Simulation summary

Calculations on Sr₂Pd₅Cd₅ [P6̄m2, hexagonal] (-1.2% biaxial strain parallel to (0001)) with rSCAN yield a density of electronic states g(E) within roughly 0.4 eV on either side of the Fermi level of 0.384 states/eV per atom.
Calculations on VRuS₄ [P2₁/c, monoclinic] (at 5 GPa) with DFT-PBEsol yield a density of electronic states g(E) within roughly 0.4 eV on either side of the Fermi level of 0.339 states/eV per atom, a spin polarization ratio near the Fermi energy of 9.39 % and a maximum spin magnetic moment on a single atom of 2.240 μB.
With DFT-PBEsol, we obtain for Pt₂HgTe₃ [P3̄m1, trigonal] a density of electronic states g(E) within roughly 0.4 eV on either side of the Fermi level of 0.261 states/eV per atom.
With DFT-PBEsol, we obtain for TaNbS₅ [P2/m, monoclinic] a density of electronic states g(E) within roughly 0.4 eV on either side of the Fermi level of 0.561 states/eV per atom.
Calculations on Ti3Mo3Al2C4 [P3m1] (at 10 GPa) with DFT-PBE yield a density of electronic states g(E) within roughly 0.4 eV on either side of the Fermi level of 0.404 states/eV per atom.
With DFT-PBE, we obtain for Ta₂WNbSe₈ [P3m1, trigonal] (remark: doubtful) a density of electronic states g(E) within roughly 0.4 eV on either side of the Fermi level of 0.527 states/eV per atom.
With PW91, we obtain for HfZrS₃O [Amm2, orthorhombic] a density of electronic states g(E) within roughly 0.4 eV on either side of the Fermi level of 0.072 states/eV per atom.
With DFT-PBEsol, we obtain for PtNi3Ge2Si2 [Pm] a density of electronic states g(E) within roughly 0.4 eV on either side of the Fermi level of 0.302 states/eV per atom.
Calculations on Ti₆VSiC₄ [P6̄m2, hexagonal] with rSCAN yield a density of electronic states g(E) within roughly 0.4 eV on either side of the Fermi level of 0.431 states/eV per atom, a spin polarization ratio near the Fermi energy of 13.69 % and a maximum spin magnetic moment on a single atom of 1.613 μB.
With DFT (r2SCAN), we obtain for B2 MnAu [Pm3̄m, cubic] (+1.5% biaxial strain parallel to (111)) a density of electronic states g(E) within roughly 0.4 eV on either side of the Fermi level of 0.431 states/eV per atom and a maximum spin magnetic moment on a single atom of 4.214 μB. As measured, unstrained MnAu (CsCl type, tetragonally distorted at room temperature, P4/mmm) has an ordered moment of 4.6 μB (for Mn, extrapolated to 0 K).
Calculations on Sr₃Ru₂O₅Br₂ [I4/mmm, tetragonal] with DFT-PBEsol yield a density of electronic states g(E) within roughly 0.4 eV on either side of the Fermi level of 0.618 states/eV per atom.
With AM05, we obtain for MoZrCrN3 [P3m1] (remark: not the ground state) a density of electronic states g(E) within roughly 0.4 eV on either side of the Fermi level of 0.509 states/eV per atom and a maximum spin magnetic moment on a single atom of 2.383 μB.
With DFT (r2SCAN), we obtain for Au₅Cu₃Sn₈ [C2/m, monoclinic] a density of electronic states g(E) within roughly 0.4 eV on either side of the Fermi level of 0.333 states/eV per atom.
With vdW-DF, we obtain for TaNb₅Mo₆Al₄ [C2, monoclinic] (-2.4% biaxial strain parallel to (001)) a density of electronic states g(E) within roughly 0.4 eV on either side of the Fermi level of 0.837 states/eV per atom.
Calculations on In₂Ga₃AlP₆ [Cm, monoclinic] (at 9 GPa) with DFT (r2SCAN) (remark: doubtful: the average over energy may be far from the value at the Fermi level itself, and can even change the other way) yield a density of electronic states g(E) within roughly 0.4 eV on either side of the Fermi level of 0.241 states/eV per atom.
Calculations on WMo₆C₇ [P6̄m2, hexagonal] (-0.8% biaxial strain parallel to (112̄0)) with DFT (r2SCAN) yield a density of electronic states g(E) within roughly 0.4 eV on either side of the Fermi level of 0.198 states/eV per atom, an energy relative to the unstrained structure of 3.445 meV per atom and a direction-averaged in-plane stress σip (positive for tension) of -6.654 GPa.
With vdW-DF-cx, we obtain for MnSe2 [Pa-3] a density of electronic states g(E) within roughly 0.4 eV on either side of the Fermi level of 0.727 states/eV per atom, a spin polarization ratio near the Fermi energy of -88.50 % and a maximum spin magnetic moment on a single atom of 1.130 μB. Measurements on MnSe2 (pyrite, Pa-3) find an ordered moment of 5 μB (for Mn).
With DFT-PBE, we obtain for WMo₂VTe₈ [Pm, monoclinic] (-0.5% biaxial strain parallel to (001)) a density of electronic states g(E) within roughly 0.4 eV on either side of the Fermi level of 0.358 states/eV per atom.
With rev-vdW-DF2, we obtain for In₂Al₄N₅Sb [P3m1, trigonal] (at 2 GPa) a density of electronic states g(E) within roughly 0.4 eV on either side of the Fermi level of 0.114 states/eV per atom.
With DFT-PBE, we obtain for TaWMoN₃ [P6̄m2, hexagonal] a density of electronic states g(E) within roughly 0.4 eV on either side of the Fermi level of 0.441 states/eV per atom.
With DFT (r2SCAN), we obtain for FeZn₅O₆ [Cm, monoclinic] (remark: doubtful) a density of electronic states g(E) within roughly 0.4 eV on either side of the Fermi level of 0.121 states/eV per atom and a spin polarization ratio near the Fermi energy of -76.77 %.
Calculations on FeGeSi [Fmmm] (+1.5% biaxial strain in the (001) plane) with DFT-PBEsol yield a density of electronic states g(E) within roughly 0.4 eV on either side of the Fermi level of 0.485 states/eV per atom, a maximum spin magnetic moment on a single atom of 1.130 μB, an energy relative to the unstrained structure of 6.490 meV per atom and a direction-averaged in-plane stress σip (positive for tension) of 5.297 GPa.
Calculations on MgMn₄S₆ [R3̄, rhombohedral] with WC yield a density of electronic states g(E) within roughly 0.4 eV on either side of the Fermi level of 0.568 states/eV per atom, a spin polarization ratio near the Fermi energy of -2.19 % and a maximum spin magnetic moment on a single atom of 3.152 μB.
With DFT-PBEsol, we obtain for LuFe6Ge3Si3 [P-6m2] a density of electronic states g(E) within roughly 0.4 eV on either side of the Fermi level of 0.819 states/eV per atom, a spin polarization ratio near the Fermi energy of -45.51 % and a maximum spin magnetic moment on a single atom of 1.174 μB.
Calculations on TiCrN2 [P2/m] (+4.5% shear strain between [001] and [010]) with DFT-PBEsol yield a density of electronic states g(E) within roughly 0.4 eV on either side of the Fermi level of 0.435 states/eV per atom, a spin polarization ratio near the Fermi energy of 1.86 %, a maximum spin magnetic moment on a single atom of 2.203 μB, an energy relative to the unstrained structure of 11.72 meV per atom and a σ_shear of 9.399 GPa.
Calculations on Hf₂ZrNbO₈ [Pmm2, orthorhombic] (-1.2% biaxial strain parallel to (010)) with DFT-PBE (remark: doubtful) yield a density of electronic states g(E) within roughly 0.4 eV on either side of the Fermi level of 0.260 states/eV per atom.
With rSCAN, we obtain for Ir₃AuAlB₇ [Pm, monoclinic] a density of electronic states g(E) within roughly 0.4 eV on either side of the Fermi level of 0.241 states/eV per atom.
With LAK, we obtain for HfW2TiO8 [Pmmm] (-0.8% biaxial strain in the (010) plane) a density of electronic states g(E) within roughly 0.4 eV on either side of the Fermi level of 0.558 states/eV per atom.
Calculations on PtWO₄ [P2/c, monoclinic] with DFT-PBE yield a density of electronic states g(E) within roughly 0.4 eV on either side of the Fermi level of 0.396 states/eV per atom.
Calculations on Ba₃RuTi₂O₉ [P4/mmm, tetragonal] with DFT-PBE (remark: doubtful) yield a density of electronic states g(E) within roughly 0.4 eV on either side of the Fermi level of 0.239 states/eV per atom and a maximum spin magnetic moment on a single atom of 0.453 μB.
With DFT (r2SCAN), we obtain for Zr₂Fe₃Ge [P6₃/mmc, hexagonal] (-1.2% biaxial strain parallel to (0001)) a density of electronic states g(E) within roughly 0.4 eV on either side of the Fermi level of 0.471 states/eV per atom, a spin polarization ratio near the Fermi energy of 0.80 % and a maximum spin magnetic moment on a single atom of 2.246 μB.
With DFT-PBE, we obtain for CoCuTe₄ [P2₁/c, monoclinic] a density of electronic states g(E) within roughly 0.4 eV on either side of the Fermi level of 0.411 states/eV per atom.